{"compound": "rhombohedral BaRu₂Sn", "space_group": "R3̄m", "method": "PBEsol+SOC", "density of states within about 0.2 eV of the Fermi level [states/eV per atom]": 0.951, "largest spin moment on one atom [μB]": 0.485, "largest orbital moment on one atom, in size [μB]": 0.006}
{"compound": "hexagonal ZrNi₂Cu₃", "space_group": "P6/mmm", "method": "PET-OMat-S (machine-learned potential)", "lowest optical phonon at the zone centre (negative if imaginary) [cm⁻¹]": 14.57}
{"compound": "cubic Ba₂MgSeO₆", "space_group": "Fm3̄m", "method": "mTASK", "mean electron mass [electron masses]": 0.41}
{"compound": "hexagonal HfZrCS", "space_group": "P6̄m2", "method": "PET-OMAD-S (machine-learned potential)", "bulk modulus [GPa]": 165}
{"compound": "LuNi4Sn", "space_group": "F-43m", "method": "LDA (VWN)", "calculated band gap [eV]": 0.00}
{"compound": "hexagonal CsBaCO₃F", "space_group": "P6̄m2", "method": "SevenNet-l3i5 (machine-learned potential)", "bulk modulus [GPa]": 35}
{"compound": "InGa2P3", "space_group": "P3m1", "system": "+1.6% biaxial strain in the (0001) plane", "method": "LDA", "energy relative to the unstrained cell [meV/atom]": 5.893, "mean in-plane stress, positive in tension [GPa]": 2.687}
{"compound": "trigonal In₂Ga₂PSb₃", "space_group": "P3m1", "system": "+1.6% uniaxial strain along [0001], other dimensions held", "method": "r2SCAN", "energy relative to the unstrained cell [meV/atom]": 2.648, "uniaxial stress, positive in tension [GPa]": 1.759}
{"compound": "orthorhombic CuSbSe", "space_group": "Pmn2₁", "method": "HSE06", "density of states within about 0.2 eV of the Fermi level [states/eV per atom]": 0.295}
{"compound": "rhombohedral LuCuO₂", "space_group": "R3̄m", "method": "PBEsol", "shear modulus (Hill average) [GPa]": 36.99, "Young's modulus (Hill average) [GPa]": 101.6, "elastic constant C11 [GPa]": 195.3, "elastic constant C12 [GPa]": 67.24, "elastic constant C13 [GPa]": 102.4}
{"compound": "monoclinic In₃AlN₄", "space_group": "Pm", "method": "r2SCAN", "density [g/cm³]": 6.268, "mean distance to the nearest neighbour [Å]": 2.021, "lattice constant a [Å]": 5.553, "lattice constant b [Å]": 3.417, "lattice constant c [Å]": 5.969, "β of the conventional cell [°]": 90.23}
{"compound": "trigonal InGa₃Te₃S", "space_group": "P3m1", "method": "r²SCAN+D3(BJ)", "energy of formation [eV per atom]": -0.49}